Relaxed structures from a DFT study of interstitial Cu at the In core of the 90° Shockley partial in InP (F-43m)

They can include metastable forms and reference structures, such as a clean host or a free molecule. Learned potentials proposed many of the starting structures, and made any amorphous part.

The defect in the dipole's cell (CuIn288P288, charge +3), relaxed in r2SCAN:
577
Lattice="20.4103 -20.5032 0.021 22.9027 20.5032 -0.0398 0 0 16.707" pbc="T T T"
P 11.416 -10.678 0.028
In 21.085 -9.819 0.004
In 28.275 -9.809 0.006
P 28.303 -7.26 0.005
In 8.941 -6.411 0.019
In 23.545 -6.395 -0.002
In 30.701 -6.421 0.025
P 30.78 -3.859 0.008
P 37.692 -3.923 -0.002
P 8.847 -3.845 0.02
In 3.96 -2.991 0.012
In 11.283 -3.011 0.017
P 3.585 -0.438 0.009
P 36.877 2.937 -0.008
P 7.939 3.04 0.013
In 17.401 3.915 -0.013
In 24.493 3.866 -0.017
In 10.292 3.965 0.005
P 24.598 6.42 -0.008
P 31.882 6.355 0.04
P 10.261 6.487 0.003
P 17.447 6.452 0.004
In 34.305 7.24 -0.004
In 12.668 7.291 0
In 19.844 7.292 -0.005
In 27.019 7.26 -0.001
P 12.651 9.82 0.002
P 19.843 9.84 0.003
P 27.048 9.822 -0.006
In 15.05 10.648 0.038
In 22.24 10.698 -0.009
In 29.467 10.666 0.009
P 29.43 13.234 -0.011
P 22.183 13.255 -0.015
In 17.393 14.035 -0.003
In 24.586 14.103 -0.02
In 19.637 17.496 -0.033
P 10.468 -0.533 0.114
In 8.134 0.497 0.059
In 31.867 3.776 0.112
P 15.006 13.189 0.091
In 33.183 -3.082 0.288
P 33.932 -0.612 0.9
P 36.004 -0.625 1.74
P 15.695 -0.38 1.941
P 12.756 -3.779 2
In 15.255 -2.921 2.036
P 30.046 -0.496 2.005
P 22.952 -0.433 2.039
In 18.151 0.441 2.016
In 25.394 0.446 1.983
In 40.854 0.451 2.024
In 23.22 17.512 2.047
P 22.859 20.062 2.014
P 17.623 -17.504 2.086
In 20.027 -16.642 2.089
P 19.91 -14.09 2.093
P 27.074 -14.034 2.086
In 15.027 -13.273 2.102
In 22.311 -13.232 2.093
P 15.036 -10.692 2.101
P 22.283 -10.678 2.09
P 29.447 -10.656 2.098
In 31.857 -9.874 2.1
In 10.209 -9.79 2.121
In 17.461 -9.829 2.097
In 24.679 -9.811 2.093
P 17.519 -7.259 2.095
P 24.718 -7.26 2.086
P 31.843 -7.344 2.098
P 10.223 -7.199 2.108
In 12.671 -6.363 2.058
In 19.947 -6.407 2.088
In 27.118 -6.416 2.088
P 27.224 -3.861 2.074
P 5.213 -3.827 2.111
P 20.099 -3.847 2.083
In 36.513 -3.136 2.101
In 22.527 -2.971 2.072
In 29.621 -3.036 2.093
In 7.627 -2.931 2.128
In 4.718 0.443 2.13
In 11.467 0.592 2.097
P 4.38 2.989 2.081
P 18.499 2.984 2.075
P 25.71 2.991 2.057
P 11.434 3.103 2.111
In 35.543 3.716 2.08
In 28.166 3.821 2.07
In 6.723 3.936 2.071
In 13.851 3.928 2.067
In 20.905 3.855 2.073
P 35.507 6.313 2.071
P 21.003 6.41 2.084
P 28.241 6.388 2.081
P 13.842 6.46 2.091
In 30.674 7.227 2.133
In 9.049 7.318 2.075
In 16.251 7.272 2.092
In 23.407 7.279 2.082
P 16.245 9.812 2.118
P 23.433 9.838 2.082
P 30.7 9.81 2.098
In 18.639 10.668 2.093
In 25.844 10.69 2.082
P 18.584 13.218 2.094
P 25.805 13.254 2.073
In 20.969 14.088 2.075
In 28.218 14.11 2.08
P 20.836 16.645 2.056
In 34.225 -6.527 2.225
P 7.157 -0.388 2.215
P 33.033 2.882 2.25
P 34.164 -3.993 2.41
In 32.349 0.416 2.649
P 39.57 -0.434 4.044
In 28.825 0.428 4.038
In 37.085 0.429 3.987
In 11.607 -2.999 4.145
P 12.441 -0.539 4.089
P 19.31 -0.426 4.126
P 26.437 -0.44 4.127
In 1.098 0.438 4.144
In 21.765 0.441 4.126
P 36.851 2.971 4.148
In 39.287 3.842 4.131
In 24.509 3.856 4.147
P 24.426 16.642 4.14
In 19.635 17.529 4.131
P 21.21 -17.516 4.181
In 23.595 -16.643 4.184
P 16.275 -14.101 4.186
P 23.497 -14.095 4.186
In 18.692 -13.243 4.182
In 25.881 -13.224 4.189
P 11.42 -10.692 4.198
P 18.675 -10.683 4.182
P 25.849 -10.682 4.184
In 28.242 -9.851 4.187
In 13.836 -9.793 4.186
In 21.087 -9.827 4.18
P 21.137 -7.269 4.175
P 28.246 -7.318 4.181
P 13.866 -7.207 4.177
In 30.659 -6.582 4.193
In 16.31 -6.368 4.169
In 23.543 -6.401 4.174
In 9.015 -6.274 4.195
P 30.64 -4.063 4.166
P 37.702 -3.899 4.203
P 16.426 -3.791 4.155
P 23.683 -3.846 4.163
P 9.039 -3.651 4.194
In 3.92 -3.002 4.183
In 18.902 -2.967 4.159
In 26.09 -2.986 4.16
P 3.496 -0.46 4.16
In 14.795 0.471 4.153
P 29.355 2.945 4.182
P 14.951 3.012 4.16
P 22.086 2.987 4.153
P 7.875 3.134 4.164
In 17.356 3.862 4.166
In 10.249 4.004 4.21
P 31.877 6.345 4.244
P 17.415 6.409 4.181
P 24.614 6.417 4.162
P 10.258 6.521 4.164
In 34.308 7.223 4.166
In 12.664 7.312 4.172
In 19.817 7.263 4.171
In 27.035 7.274 4.165
P 12.645 9.841 4.179
P 19.828 9.814 4.177
P 27.075 9.844 4.165
In 15.056 10.629 4.212
In 22.225 10.679 4.17
In 29.496 10.714 4.177
P 22.169 13.235 4.163
P 29.498 13.3 4.161
In 17.394 14.051 4.187
In 24.568 14.086 4.157
In 8.297 0.612 4.298
In 31.849 3.766 4.333
P 15.026 13.163 4.266
In 32.925 -3.119 4.49
P 32.252 -0.632 5.126
In 10.773 0.561 5.619
P 30.173 -0.63 5.947
P 36.127 -0.499 6.135
In 40.799 0.435 6.144
P 20.095 -3.839 6.243
In 29.582 -3.122 6.239
In 22.524 -2.969 6.249
P 6.968 -0.434 6.233
P 22.908 -0.427 6.234
In 25.332 0.46 6.233
P 11.437 2.992 6.234
P 25.682 3.001 6.25
In 13.817 3.896 6.243
In 20.919 3.854 6.244
In 28.126 3.85 6.242
P 13.836 6.434 6.246
In 23.413 7.271 6.25
P 25.797 13.239 6.243
In 20.966 14.093 6.248
In 28.208 14.089 6.241
P 20.825 16.651 6.225
In 23.209 17.517 6.224
P 22.829 20.067 6.185
P 17.594 -17.515 6.265
In 20.006 -16.654 6.27
P 19.897 -14.099 6.275
P 27.074 -14.046 6.289
In 15.07 -13.222 6.278
In 22.3 -13.241 6.276
P 15.051 -10.652 6.277
P 22.275 -10.687 6.273
P 29.448 -10.659 6.28
In 31.857 -9.866 6.294
In 10.213 -9.791 6.282
In 17.475 -9.808 6.266
In 24.67 -9.822 6.273
P 24.706 -7.273 6.266
P 31.844 -7.331 6.303
P 10.227 -7.198 6.278
P 17.521 -7.242 6.253
In 19.949 -6.399 6.257
In 27.108 -6.447 6.275
In 12.672 -6.347 6.289
P 5.193 -3.854 6.259
P 27.19 -3.896 6.261
P 12.752 -3.756 6.312
In 15.263 -2.952 6.283
In 36.505 -3.046 6.275
In 7.595 -2.937 6.255
P 15.775 -0.418 6.306
In 4.593 0.435 6.256
In 18.219 0.438 6.259
P 4.354 2.987 6.256
P 18.51 2.987 6.252
In 35.639 3.842 6.279
In 6.701 3.919 6.251
P 21.006 6.41 6.257
P 28.229 6.41 6.262
P 35.558 6.402 6.257
In 9.051 7.313 6.256
In 16.242 7.263 6.271
In 30.661 7.253 6.307
P 16.239 9.804 6.299
P 23.433 9.829 6.255
P 30.697 9.829 6.271
In 18.636 10.655 6.266
In 25.844 10.677 6.252
P 18.588 13.203 6.266
In 34.236 -6.521 6.369
P 33.22 2.939 6.43
P 34.189 -3.981 6.485
In 33.845 0.464 6.82
P 10.409 -0.553 7.91
P 26.638 -0.431 8.239
In 29.128 0.438 8.183
In 37.358 0.404 8.172
In 10.21 3.936 8.249
P 21.135 -7.259 8.348
P 16.477 -3.839 8.347
P 23.692 -3.834 8.336
In 11.268 -2.986 8.292
In 18.932 -2.986 8.345
In 26.101 -2.957 8.339
P 39.746 -0.453 8.284
P 19.346 -0.447 8.348
In 1.079 0.431 8.339
In 8.093 0.447 8.307
In 21.764 0.445 8.33
P 36.877 2.936 8.348
P 7.885 2.997 8.321
P 22.072 2.991 8.344
P 29.392 2.977 8.307
P 15.042 3.17 8.342
In 17.438 3.942 8.344
In 24.494 3.866 8.339
In 39.287 3.855 8.329
P 24.598 6.419 8.347
P 10.259 6.456 8.33
In 34.306 7.243 8.348
In 12.667 7.268 8.335
In 19.851 7.3 8.348
P 12.647 9.799 8.347
P 27.049 9.821 8.348
In 22.24 10.697 8.344
P 29.43 13.231 8.338
P 22.177 13.252 8.338
In 24.579 14.096 8.331
P 24.443 16.654 8.313
In 19.634 17.494 8.322
P 21.212 -17.519 8.36
In 23.597 -16.644 8.365
P 16.278 -14.09 8.37
P 23.506 -14.092 8.367
In 18.694 -13.233 8.364
In 25.883 -13.191 8.365
P 11.417 -10.673 8.378
P 18.672 -10.673 8.358
P 25.872 -10.649 8.364
In 13.837 -9.798 8.374
In 21.084 -9.819 8.358
In 28.275 -9.815 8.372
P 28.303 -7.265 8.365
P 13.884 -7.216 8.373
In 8.94 -6.41 8.366
In 16.331 -6.401 8.354
In 23.544 -6.393 8.351
In 30.701 -6.424 8.378
P 30.78 -3.861 8.362
P 37.69 -3.927 8.353
P 8.841 -3.845 8.351
In 3.946 -3.001 8.351
P 3.509 -0.457 8.372
In 14.819 0.652 8.398
P 31.883 6.357 8.393
P 17.453 6.472 8.359
In 27.02 7.259 8.353
P 19.842 9.844 8.357
In 15.044 10.638 8.388
In 29.468 10.665 8.362
P 15.003 13.181 8.443
In 17.39 14.03 8.35
In 31.868 3.778 8.464
In 33.183 -3.083 8.641
In 12.155 0.759 9.063
P 33.931 -0.613 9.253
P 36.003 -0.628 10.095
In 25.411 0.449 10.329
P 17.624 -17.506 10.445
P 27.084 -14.055 10.446
P 22.282 -10.677 10.445
In 31.856 -9.883 10.446
In 17.461 -9.831 10.45
In 24.677 -9.81 10.449
P 31.841 -7.353 10.448
P 17.52 -7.264 10.447
P 24.717 -7.259 10.44
In 19.947 -6.411 10.44
In 27.117 -6.415 10.444
In 12.657 -6.273 10.426
P 20.104 -3.851 10.434
P 27.223 -3.859 10.427
P 12.712 -3.653 10.37
In 22.531 -2.97 10.424
In 29.62 -3.035 10.445
In 15.262 -2.94 10.406
P 30.044 -0.495 10.355
P 22.976 -0.434 10.382
In 4.681 0.435 10.44
In 40.85 0.45 10.394
P 4.389 2.983 10.433
P 18.498 2.99 10.444
P 25.716 2.995 10.411
P 11.428 3.102 10.36
In 35.541 3.718 10.434
In 28.171 3.825 10.423
In 6.736 3.918 10.39
In 20.906 3.858 10.437
In 13.855 3.954 10.447
P 35.506 6.316 10.425
P 21.004 6.413 10.438
P 28.245 6.392 10.435
P 13.844 6.479 10.441
In 9.071 7.271 10.427
In 23.408 7.279 10.437
P 23.432 9.837 10.435
In 18.639 10.67 10.448
In 25.842 10.685 10.435
P 18.583 13.22 10.448
P 25.799 13.248 10.424
In 20.969 14.088 10.43
In 28.212 14.093 10.429
P 20.836 16.644 10.411
In 23.22 17.51 10.402
P 22.854 20.059 10.401
In 20.028 -16.642 10.451
P 19.909 -14.09 10.451
In 15.024 -13.267 10.458
In 22.308 -13.23 10.451
P 15.034 -10.685 10.46
P 29.454 -10.695 10.453
In 10.216 -9.781 10.471
P 10.23 -7.186 10.455
P 5.2 -3.844 10.454
In 36.511 -3.139 10.456
In 7.629 -3.017 10.478
P 7.152 -0.462 10.469
P 15.811 -0.424 10.459
In 18.238 0.44 10.456
In 30.678 7.233 10.486
In 16.257 7.28 10.452
P 16.244 9.817 10.472
P 30.705 9.817 10.451
In 34.223 -6.532 10.577
P 33.033 2.884 10.603
P 34.163 -3.997 10.763
In 32.348 0.416 11.001
Cu 11.338 1.251 11.549
In 37.081 0.429 12.343
P 39.565 -0.436 12.408
In 28.829 0.43 12.391
P 21.231 -17.517 12.537
In 23.616 -16.644 12.544
P 16.274 -14.103 12.538
P 23.503 -14.098 12.54
In 18.69 -13.243 12.537
In 25.886 -13.229 12.542
P 18.674 -10.684 12.535
P 25.853 -10.688 12.535
In 28.25 -9.864 12.535
In 13.828 -9.768 12.535
In 21.085 -9.827 12.534
P 21.138 -7.27 12.527
P 28.248 -7.328 12.531
P 13.856 -7.172 12.527
In 30.659 -6.585 12.543
In 16.314 -6.38 12.526
In 23.542 -6.398 12.526
In 9.018 -6.302 12.55
P 30.638 -4.065 12.518
P 16.436 -3.815 12.515
P 23.685 -3.844 12.515
P 9.039 -3.685 12.543
In 3.934 -3.009 12.537
In 18.911 -2.978 12.515
In 26.091 -2.982 12.513
In 11.564 -2.871 12.545
P 3.559 -0.456 12.533
P 19.415 -0.452 12.508
P 26.443 -0.437 12.479
In 1.136 0.438 12.511
In 14.593 0.428 12.52
In 21.836 0.442 12.488
In 8.005 0.66 12.531
P 29.358 2.948 12.535
P 14.902 2.991 12.539
P 22.097 2.992 12.512
P 36.85 2.971 12.503
P 7.928 3.149 12.525
In 17.315 3.843 12.527
In 39.286 3.84 12.485
In 24.516 3.861 12.503
P 17.409 6.397 12.537
P 24.617 6.421 12.517
P 10.28 6.461 12.524
In 34.308 7.229 12.519
In 12.671 7.321 12.526
In 19.811 7.258 12.525
In 27.037 7.276 12.519
P 12.64 9.847 12.531
P 19.828 9.811 12.531
P 27.075 9.845 12.519
In 22.225 10.679 12.524
In 29.496 10.711 12.531
P 22.172 13.236 12.517
P 29.495 13.297 12.514
In 17.394 14.051 12.542
In 24.572 14.087 12.511
P 24.437 16.646 12.495
In 19.636 17.529 12.487
P 11.42 -10.684 12.552
P 37.702 -3.899 12.557
In 10.336 3.933 12.583
P 31.879 6.349 12.598
In 15.055 10.63 12.567
P 15.025 13.164 12.619
In 31.851 3.77 12.686
In 32.924 -3.12 12.842
P 12.071 -0.35 12.795
P 32.25 -0.633 13.478
P 30.172 -0.63 14.301
P 36.121 -0.5 14.488
In 40.813 0.437 14.497
P 22.849 20.07 14.539
P 17.602 -17.514 14.616
In 20.014 -16.655 14.622
P 19.899 -14.1 14.627
P 27.092 -14.047 14.636
In 15.068 -13.223 14.625
In 22.3 -13.241 14.629
P 15.051 -10.654 14.615
P 22.275 -10.687 14.624
P 29.455 -10.672 14.628
In 10.217 -9.788 14.641
In 17.475 -9.812 14.62
In 24.67 -9.82 14.62
P 24.706 -7.271 14.617
P 10.234 -7.194 14.639
P 17.525 -7.25 14.608
In 19.951 -6.404 14.612
In 27.108 -6.446 14.621
In 12.67 -6.306 14.645
P 27.189 -3.895 14.612
P 5.206 -3.842 14.621
P 20.103 -3.848 14.599
In 29.582 -3.123 14.592
In 7.631 -3.006 14.605
In 22.529 -2.971 14.604
In 36.504 -3.045 14.629
In 15.278 -2.93 14.63
P 7.169 -0.446 14.615
P 15.826 -0.42 14.581
P 22.94 -0.432 14.604
In 4.703 0.438 14.613
In 18.239 0.434 14.575
In 25.355 0.461 14.596
P 4.4 2.985 14.609
P 18.503 2.985 14.601
P 25.69 3.004 14.604
In 35.637 3.842 14.632
In 20.909 3.855 14.594
In 28.131 3.853 14.597
In 13.831 3.984 14.63
P 21.005 6.411 14.61
P 28.232 6.412 14.616
P 35.556 6.403 14.609
P 13.854 6.502 14.609
In 9.074 7.296 14.616
In 16.264 7.289 14.627
In 23.411 7.274 14.603
P 23.434 9.833 14.609
P 30.7 9.832 14.627
In 18.647 10.667 14.619
In 25.846 10.682 14.607
P 18.595 13.213 14.62
P 25.802 13.246 14.598
In 20.974 14.1 14.602
In 28.215 14.093 14.598
P 20.834 16.657 14.578
In 23.22 17.521 14.579
In 31.858 -9.862 14.652
P 31.844 -7.328 14.656
In 34.236 -6.52 14.723
P 12.742 -3.707 14.679
P 11.472 3.053 14.675
In 6.743 3.923 14.661
In 30.663 7.257 14.662
P 16.25 9.825 14.655
P 34.188 -3.98 14.839
P 33.219 2.94 14.784
In 33.842 0.465 15.173
In 12.055 0.594 15.205
In 29.13 0.436 16.542
In 37.358 0.406 16.519
In 14.545 0.604 16.547
P 39.745 -0.452 16.627
P 26.642 -0.433 16.606
P 21.225 -17.519 16.706
In 23.611 -16.647 16.719
P 16.277 -14.09 16.717
P 23.511 -14.094 16.712
In 18.694 -13.234 16.716
In 25.885 -13.185 16.713
P 18.672 -10.673 16.712
P 25.873 -10.644 16.708
In 13.841 -9.816 16.714
P 21.136 -7.26 16.705
P 13.895 -7.241 16.698
In 16.333 -6.401 16.705
P 16.479 -3.84 16.695
P 23.693 -3.836 16.694
In 18.931 -2.988 16.692
In 26.102 -2.959 16.693
P 19.35 -0.452 16.677
In 1.131 0.433 16.676
In 21.763 0.444 16.68
P 22.072 2.99 16.689
P 29.392 2.975 16.663
P 15.017 3.113 16.689
In 39.288 3.855 16.677
P 24.456 16.663 16.667
